With optB88-vdW//rev-vdW-DF2, we obtain for CF3* → CF2* + F* on Pt(111) (remark: not checked against measurements) an energy change of the surface reaction, each species adsorbed on its own of 0.67 eV.

With HSE06, we obtain for a C–Zr defect pair (C_N–Zr_Al) in aluminium nitride (in its lowest form at each charge) (remark: not checked against measurements) a defect level E(0/-1) − E_v, hydrostatic strain with ΔV/V₀ = -1.5% of 5.498 eV, a defect level E(0/-1) − E_v, hydrostatic strain with ΔV/V₀ = +1.5% of 5.437 eV, an ε(0/-1) − E_VBM at -2% biaxial (001) strain of 5.742 eV, an ε(0/-1) − E_VBM at +2% biaxial (001) strain of 5.168 eV, a Fermi level above E_V at which the stable charge state changes between 0 and -1, for the lowest-energy defect orientation at -1% strain under uniaxial stress along [100] of 5.507 eV and a Fermi level above E_V at which the stable charge state changes between 0 and -1, for the lowest-energy defect orientation at +1% strain under uniaxial stress along [100] of 5.389 eV.

With HSE06, we obtain for Mg-site Pd in magnesium monoxide (net spin 1 μB at charge -1 and 0 μB at charge -2) (remark: such energies were too low in their lab check) a vertical absorption energy for exciting an electron from the defect at charge -2 to the conduction band of 2.18 eV and a vertical emission energy for radiative capture of a hole by the defect in charge state -2 of 4.36 eV.

With rev-vdW-DF2, we obtain for a single Cu-for-Ni substitution 4.3 Å under the terminating Al plane of NiAl(100) a height h of Cu above the top atoms of the bare surface of -4.29 Å, an off-centre displacement of the copper atom of 0.02 Å, a shortest Cu–Al distance of 2.52 Å, a shortest Cu–Ni distance of 2.85 Å, a net charge on copper (Bader partitioning) of -1.30 e and a maximal displacement magnitude among host atoms of 0.05 Å.

Calculations on a Zn atom (bonded to 4 O at 1.88 to 2.16 Å) in amorphous In-Ga-Zn oxide (In:Ga:Zn = 3:2:1) (defect-free, quenched sample 4) with r2SCAN with semicore states (remark: such values missed their lab check; a learned potential made the glass) yield a ⁶⁷Zn C_Q of 31.4 MHz.

With HISS, we obtain for an O–O defect pair (O_i–O_i) in beta-trisilicon tetranitride (P6_3/m) (net spin 1 μB at charge -1 and 0 μB at charge -2) (remark: such barriers missed their lab check, and real ones can be far lower) a classical barrier for electron capture at charge state -1 (configuration-coordinate diagram) of 1.13 eV, an E_b (Marcus), electron capture, q = -1 of 0.56 eV and a hole capture barrier from Marcus theory (initial charge state -2) of 0.30 eV.

With rev-vdW-DF2//r2SCAN+rVV10, we obtain for the etch step (*Ge)(*GeCl)(*Si)SiCl → (*Ge)(*Si)SiCl2 + *Ge (Cl moving from its neighbour; once the site has reacted with 1 Cl2) on bare Si0.5Ge0.5(100), with buckled dimers (p(2×2)) (1.22 nm² cell) (remark: not checked against measurements; one random arrangement of the alloy) a reaction energy of 0.92 eV.

Calculations on the band of the C-C stretch of CH3 bonded to C (mixed with the rock of CH3 bonded to C; skeletal bend at C bonded to three C and O; the higher in wavenumber of 2 such; 2 modes per cell) at the reacting site after the step O-HfCl3* + tBuOH → O-HfCl2(OtBu)* + HCl (earlier: HfCl4 binds at O-H and loses Cl as HCl) on hydroxylated (101) face of α-cristobalite SiO2 with 4.9 OH nm⁻² present as single silanols (1.6 nm² cell) with rev-vdW-DF2 (remark: such values missed their lab check in r2SCAN+rVV10; the product may have lower forms) yield a mean harmonic wavenumber weighted by IR intensity of 1230 1/cm.

Calculations on CH2C(C)CH2 adsorbed on Al-terminated D023-ZrAl3(110) with rev-vdW-DF2 yield a Bader net charge Q_ads of -2.74 e, a Δφ on adsorption at 1.47 nm² per adsorbate of -0.03 eV and a highest-frequency harmonic mode of the adsorbate of 3023 1/cm.

Calculations on the reaction Hf-O + HBr → Hf-Br + H-O of one molecule with one Hf-O bond in a-HfSiO4 (at one 2.17 Å bond picked as typical, with the attacked Hf bonded to 6 O, and the leaving O to 3 Hf at angles of 104° and 121° to the bond) with r2SCAN+rVV10 (remark: a learned potential made the glass; other bonds change too; the molecule falls apart with no barrier) yield a change in zero-point energy on reaction (from the free molecule and the empty glass) of 0.15 eV.

Calculations on La-site Si in hexagonal lanthanum(III) oxide (charge 0, spin 1/2, about Cs symmetry) with DD-PBE0 on HSE06 geometries (remark: this charge is never the stable one; probably depends on the cell's size) yield a total spin population on the La atoms of 0.54 electrons, a total spin population on the O atoms of 0.45 electrons and a total spin population on the Si atoms of 0.00 electrons.

With a mean-field microkinetic model on rev-vdW-DF2 (worse than guessing on published processes), we obtain for thermal ALD of Ti5Si3 on Si/Ti-terminated Ti5Si3(0001) from Ti(CH3)2Cp2, then SiH2Cl2 (doses: 10 Pa for 2 s then 100 Pa for 10 s, with 5 s purges) (remark: this model missed its lab check; the model has no sink for the precursor's carbon, so any that stays limits growth; some by-products' volatility is assumed; etching; that may be false, as this functional puts deposition too far uphill; the amount may depend on the film's assumed reach) a net number of Si atoms deposited per unit area per cycle at 300 °C of -5.6 atoms/nm² and a net number of Ti atoms deposited per unit area per cycle at 300 °C of -9.4 atoms/nm².

With r²SCAN, we obtain for a Ga atom (bonded to 4 O; 3.75 Å from the defect) at an O vacancy (charge 0; the missing O was bonded to 2 Ga and 2 Zn; nearest metals Ga at 1.3 Å, Zn at 1.8 Å, Zn at 2.0 Å, Ga at 2.4 Å and Ga at 3.2 Å) in amorphous multicomponent oxide with In, Ga and Zn cations in a mole ratio of 1:2:1 (remark: not checked against measurements; a learned potential made the glass; includes a lasting rearrangement of the glass; with the core hole its sign may differ) a Ga 1s binding energy shift in the initial-state approximation, relative to the Ga mean in the pristine film of -0.15 eV and an initial-state chemical shift of the Ga 1s XPS binding energy from the same atom's defect-free value of 0.01 eV.

With HSE06 on r2SCAN geometries, we obtain for bulk InP (F-43m) in which 3.12% of the phosphorus sites are occupied by antimony (impurity density 6.1×10²⁰ cm⁻³) (periodic array of neutral dopants, at the undoped r2SCAN+rVV10 lattice, no spin-orbit coupling) (remark: not checked against measurements) a no. of free carriers per dopant (host conduction or valence band) of 0.00, a calculated energy gap of the pure host crystal of 1.393 eV and a calculated E_g between filled and empty bands (doped supercell, sampled k-points) of 1.355 eV.

With r²SCAN, we obtain for In-site Re in bixbyite indium sesquioxide (Ia-3) (on the In site with 6 O neighbours at a mean 2.19 Å, net spin 1 μB at charge +3 and 2 μB at charge +2) (remark: such energies were too low in their lab check) a vertical absorption energy for exciting an electron from the defect at charge +2 to the conduction band of 1.56 eV.

Calculations on the reaction Al(tfac)2* + F* → Al vacancy + AlF(tfac)2(g) (tfac = trifluoroacetylacetonate) at a top Al atom (originally bonded to 5 F) on α-AlF3(01-12) at the pentacoordinated surface site (1.92 nm² cell) with r2SCAN+rVV10 (remark: not checked against measurements; a state may be metastable) yield an E_des(etch product) of 5.36 eV.

Calculations on the TS of the protolysis MoO2BrF(g) + HF(g) → MoO2F2(g) + HBr(g) (singlet path) with ωB97X-D3(BJ) yield a magnitude of ν_imag of 611 1/cm and a Hirshfeld group charge Q of the atoms originating from the first reactant of 0.09 e.

Calculations on OH⁻-mediated Mo–O bond scission in the MoO3 model cluster MoO2(OH)-OMoO2OH in water (4 further explicit waters, etchant at 1 mol/L, hydrolysis) with ωB97M-V/C-PCM//B3LYP-D4 (remark: this method missed its lab check; the change with temperature is unreliable; the metal has fewer neighbors than in many solids, so may react far more easily than its film; the metal may hold too few waters; ωB97M-V's barriers on metals are below measured ones; forms with a further bridge, which can be much lower, were left out) yield a log10 of the Eyring rate constant per bond (s⁻¹) at 80 °C and 1 M etchant of 9.5.

With r2SCAN+rVV10, we obtain for the band of the antisymmetric Si-H stretch of SiH3 bonded to Si (4 modes per cell) at the reacting site after the step Si2H6(g) → SiH3* + SiH3* (at the two atoms of one dimer (bare Si and bare Si)) on otherwise H-terminated Si0.75Ge0.25(001)-(2×1) (2.4 nm² cell) (remark: not checked against measurements; the product may have lower forms) an IR band intensity per simulation cell (electric field along the surface normal) of 17 km/mol.

Calculations on randomly distributed In_Ru substitutional defects in elemental ruthenium (P6_3/mmc) (12.0 per 100 lattice sites) with PBEsol yield a root-mean-square displacement of atoms from their ideal lattice positions of 0.10 Å and a max. principal strain vs. ideal crystal of equal volume, any cell, ±2 % points of 0.8 %.

With r²SCAN, we obtain for an O atom (bonded to 3 In; to 4 In without the defect; 3.89 Å from the defect) at interstitial H (charge +1; as a hydroxyl; nearest metals Zn at 2.4 Å, In at 2.6 Å, In at 2.7 Å, In at 2.8 Å and Zn at 2.8 Å) in amorphous InZnO_x (In/Zn = 5/1) (remark: such values missed their lab check; a learned potential made the glass) an oxygen-17 quadrupolar coupling C_Q of 3.41 MHz and an electric field gradient asymmetry parameter of 0.61.

With LAK with a full core hole on r2SCAN geometries, we obtain for an O atom (neighbours Ga at 1.84 Å (which has 4 O), Zn at 2.01 Å (4 O), Zn at 2.07 Å (4 O), In at 2.21 Å (6 O)) in amorphous multicomponent oxide with In, Ga and Zn cations in a mole ratio of 2:1:2 (defect-free, quenched sample 6, 1 eV broadening, energy scale calibrated to ZnO's measured peak) (remark: not checked against measurements; a learned potential made the glass) an O K-edge absorption intensity at the top of peak 1 of 3 (as a cross section) of 1.37 Mb, a cross section at the 2nd of 3 maxima in the O K-edge NEXAFS of 0.94 Mb and a peak absorption cross section σ_peak at the oxygen K edge (3rd peak out of 3) of 0.34 Mb.

Calculations on dissociation of adsorbed Ir(CH2CHCH2) into Ir* and CH2CHCH2* on Ir(100) with harmonic transition-state theory on RPBE//rev-vdW-DF2 (remark: an earlier saddle may be higher) yield a 200 °C forward rate constant, log10(k/s⁻¹) of 6.4, a 300 °C forward rate constant, log10(k/s⁻¹) of 7.5, a 400 °C forward rate constant, log10(k/s⁻¹) of 8.3 and a log10 of the reverse rate coefficient in s⁻¹ per surface site at 300 °C, for unit coverages of the reacting species of 7.9.

Calculations on the reaction CH3C(O)OOH + SiF3(AsH2) → CH3COOH + SiF3(OAsH2) in aqueous solution (undissociated molecules at 1 mol/L in pure water, no explicit solvent) with PBE0-D3(BJ)/SMD//B3LYP-D4 (remark: checked against only a few measurements) yield a Gibbs free energy of reaction at 25 °C of -372.1 kJ/mol.

Calculations on the gas-phase ligand exchange NiCp(NO) + AlH3 → NiH(NO) + AlH2Cp with PBE0-D3(BJ)//ωB97X-D3(BJ) (remark: not checked against measurements; spin-contaminated) yield a ΔH_r(T = 298 K) of 119.2 kJ/mol.

With RPBE//r2SCAN+rVV10, we obtain for the reaction W(CO)6 → W(CO)5* + CO (neutral ligand's displacement) on hydroxylated monoclinic HfO2(-111) with 2.3 terminal and 2.3 bridging OH/nm² (1.31 nm² cell) (remark: not checked against measurements; a more strongly bound state lies off this path) an adsorption energy before reaction (negative if bound) of 0.48 eV.

With r2SCAN ΔSCF on r2SCAN+rVV10 geometries, we obtain for a Cl atom (bonded to 3 Ta of the surface) of reacted MoO2Cl2 (split into ClMo (on Ta), 2 × O (on Ta) and Cl (on Ta)) on bare θ-TaN(0001), ending in Ta (coverage 1.12 per nm²) (remark: not checked against measurements; the surface is metastable, as it has a lower form; other products may be lower) a Cl 2p3/2 BE shift (after adding the work function of the surface without adsorbates, reference: Cl attached to Mo in MoO2Cl2 vapor) of -1.33 eV, a Cl 2p3/2 BE shift, initial-state part (adsorbate-free surface WF added, reference: Cl bonded to Mo in gas-phase MoO2Cl2) of 1.22 eV and a Cl 2p3/2 BE shift due to final-state effects, referenced to Cl bound to Mo in MoO2Cl2 vapor (WF of the adsorbate-free surface added to the BE) of -2.55 eV.

With r2SCAN ΔSCF on r2SCAN+rVV10 geometries, we obtain for a C atom (bonded to 3 H and C; one of 4 alike) of intact adsorbed SiH3(NiPr2) on hydroxyl-covered monoclinic ZrO2(-111) with a bridging OH density of 4.5 × 10¹⁴ cm⁻² (coverage 0.75 per nm²) (remark: its lab check passed, but had no case like this; a bond of the surface opens) a C 1s core ionization energy (relative to the vacuum level of the surface with no adsorbate, calibrated using one experimental peak) of 289.01 eV.

With r2SCAN on r2SCAN+rVV10 geometries, we obtain for the reaction In-O + H2S → In-SH + H-O of one molecule with one In-O bond in a-InGaZnO4 (mean over 3 typical bonds) (remark: the same calculation in r2SCAN+rVV10 missed its lab check on reaction energies; a learned potential made the glass; the search is unsure in glasses with a metal; many such bonds gave no path; at some sites the attacked bond doesn't fully break) an energy of the product minus that of the free molecule plus the empty glass of 2.54 eV.

With r2SCAN+rVV10//rev-vdW-DF2, we obtain for CH3N(CH3)CH2CHN(CH3)CH3/CoSi2(110) with mixed Co/Si termination (remark: the same calculation in rev-vdW-DF2 missed its lab check) a formation energy taking CH4(g), NH3(g) and H2(g) as reference states of 4.67 eV.

Calculations on the gas-phase protolysis Nb((CH3)3CN)(N(CH3)2)3 + CH3CH(CH3)OH → Nb(CH3CH(CH3)O)((CH3)3CN)(N(CH3)2)2 + HN(CH3)2 with PW6B95-D3(BJ)//ωB97X-D3(BJ) (remark: the same calculation in ωB97M-V missed its lab check on activation energies) yield a H(TS) − H(separated reactants) at 298 K on the singlet (S = 0) surface of -20.6 kJ/mol.

With optB88-vdW//rev-vdW-DF2, we obtain for HfCpCl adsorbed on Si-terminated HfSi(210) (axes b < c < a) (remark: the same calculation in rev-vdW-DF2 missed its lab check) a formation energy taking Hf(s), CH4(g), HCl(g) and H2(g) as the reference states of 1.61 eV.